DFT results

When a pair made of a Be substitutional on Ga and a P substitutional on N (Be_Ga–P_N) in gallium nitride GaN (charge 0, spin 1/2, about Cs symmetry, nucleus: Ga with 3 N at 1.92 to 1.93 Å and 1 P at 2.25 Å, 2.25 Å from the atom with the most spin) is calculated with PBEsol on HSE06 geometries, the ⁶⁹Ga nuclear quadrupole coupling eQV_zz/h is 7.66 MHz and the local spin population from Voronoi analysis is 0.012 electrons.